We ran r²SCAN+U, quasi-harmonic to first order on Ta₂TiO₆ (P4₂/mnm, No. 136) and found that its r2SCAN+U mean linear CTE at 300 K is 3.0 ppm/K, its r2SCAN+U mean CLTE, 300 K to 1000 K is 3.9 ppm/K, its average Grüneisen parameter at 300 K (r2SCAN+U) is 0.66 and its r2SCAN+U thermal pressure coefficient at 300 K is 1.78 MPa/K. When Al₉Co₃La₂ (Cmcm, No. 63) is calculated with r2SCAN meta-GGA, the Fermi velocity vF is 3.07 10⁵ m/s. When the GaCu₃(101̄0) surface (P6₃/mmc, No. 194) is calculated with r2SCAN meta-GGA, the E_surf is 1.25 J/m2. When Zn₂Lu₃Ca₂N₅ (I4/mmm, No. 139) is calculated with r2SCAN meta-GGA, the bulk modulus B0 is 112 GPa.